Calculated properties

Crystal	System	Functional	Remark	Result
gas-phase reaction CH3NHCH2CH2N(CH3)CH3 → CH3N(CH2)CH3 + CH3NHCH2	-	PBE0-D3(BJ)	not checked against measurements	reaction enthalpy at 298 K 282.2 kJ mol⁻¹; ΔS_reaction (T = 298 K, P = 1 bar) 199 J/(mol K)
gas-phase reaction BH2(tBu) → BH + isobutane	-	PBE0-D3(BJ)	not checked against measurements	reaction enthalpy at 298 K 365.8 kJ mol⁻¹; entropy of reaction, ΔS_rxn (T = 298 K, P = 1 bar) 130 J/(mol K)
exchange reaction ZrF4(g) + BH3(g) → ZrHF3(g) + BH2F(g)	-	r2SCAN-D4//ωB97X-D3(BJ)	not checked against measurements	enthalpy of reaction at 298 K 75.6 kJ mol⁻¹
gas-phase reaction Li(OEt) → Li(OH) + C2H4	-	r2SCAN-D4//PBE0-D3(BJ)	not checked against measurements	reaction enthalpy at 298 K 66.7 kJ mol⁻¹
gas-phase reaction Al(tBu)Cl2 → AlHCl2 + Me2C=CH2	-	r2SCAN-D4//PBE0-D3(BJ)	not checked against measurements	reaction enthalpy at 298 K 98.2 kJ mol⁻¹
the gas-phase reaction TaF4(NMe2) → TaHF4 + MeN=CH2	-	PBE0-D3(BJ)	not checked against measurements	reaction enthalpy at 298 K 222.1 kJ mol⁻¹; entropy of reaction, ΔS_rxn (T = 298 K, P = 1 bar) 166 J/(mol K)
gas-phase protolysis WH2Cp2 + HCl → WHCp2Cl + H2	-	PW6B95-D3(BJ)//ωB97X-D3(BJ)	the same calculation in ωB97M-V missed its lab check on transition metals' reaction enthalpies	enthalpy of reaction at 298 K -59.5 kJ mol⁻¹
the gas-phase reaction SiF3CH3 → SiF3CH2 + H	-	ωB97M-V//PBE0-D3(BJ)	not checked against measurements	reaction enthalpy at 298 K 432.6 kJ mol⁻¹
H + TaCl5 → HCl + TaCl4 (abstraction, gas phase)	-	ωB97M-V//ωB97X-D3(BJ)	this method missed its lab check on transition metals' reaction enthalpies; strong spin-orbit coupling is left out	enthalpy of reaction at 298 K -89.8 kJ mol⁻¹; reaction Gibbs free energy (T = 100 °C, p = 1 bar) -110.8 kJ mol⁻¹; reaction Gibbs free energy (T = 200 °C, p = 1 bar) -115.9 kJ mol⁻¹; reaction Gibbs free energy (T = 300 °C, p = 1 bar) -120.7 kJ mol⁻¹; reaction Gibbs free energy (T = 400 °C, p = 1 bar) -125.2 kJ mol⁻¹
the gas-phase reaction SiMe3(OMe) → SiHMe3 + HCHO	-	ωB97M(2)//PBE0-D3(BJ)	not checked against measurements	reaction enthalpy at 298 K 188.4 kJ mol⁻¹
gas-phase reaction Hf(CH3)2Cp2 + Si(OH)(OSiH3)3 → Hf(OSi(OSiH3)3)(CH3)2Cp + CpH	second reactant: a molecular model of a lone silanol; surface modeled: silica	PW6B95-D3(BJ)//ωB97X-D3(BJ)	not checked against measurements	enthalpy of reaction at 298 K -11.2 kJ mol⁻¹
the gas-phase oxidative addition Rh(C2H4)2(acac) + HCl → RhH(C2H4)2(acac)Cl	acac: acetylacetonate	ωB97M-V//ωB97X-D3(BJ)	this method missed its lab check on transition metals' reaction enthalpies	enthalpy of reaction at 298 K -10.6 kJ mol⁻¹; reaction Gibbs free energy (T = 100 °C, p = 1 bar) 40.4 kJ mol⁻¹; reaction Gibbs free energy (T = 200 °C, p = 1 bar) 54.1 kJ mol⁻¹; reaction Gibbs free energy (T = 300 °C, p = 1 bar) 67.8 kJ mol⁻¹; reaction Gibbs free energy (T = 400 °C, p = 1 bar) 81.4 kJ mol⁻¹
the gas-phase reaction Rh(EtCp)(chd) → Rh(cyclo[CH2CHCHCHCHCH]) + EtCpH	EtCpH: 1-ethylcyclopentadiene, chd: 1,3-cyclohexadiene	optB88-vdW//PBE0-D3(BJ)	not checked against measurements; a ground state's spin is unsure	reaction enthalpy at 298 K 328.0 kJ mol⁻¹
gas-phase protolysis Ru(C2H5)Cp(CO)2 + H2O2 → Ru(OOH)Cp(CO)2 + C2H6	-	r2SCAN-D4//ωB97X-D3(BJ)	the same calculation in ωB97M-V missed its lab check on transition metals' reaction enthalpies	enthalpy of reaction at 298 K -32.0 kJ mol⁻¹
gas-phase reaction Nb(NMe2)5 + HF → NbF(NMe2)4 + HNMe2	-	r2SCAN-D4//PBE0-D3(BJ)	not checked against measurements	reaction enthalpy at 298 K -112.2 kJ mol⁻¹
exchange reaction NbI5(g) + AlH3(g) → NbHI4(g) + AlH2I(g)	-	CCSD(T)//ωB97X-D3(BJ)	not checked against measurements	enthalpy of reaction at 298 K -65.9 kJ mol⁻¹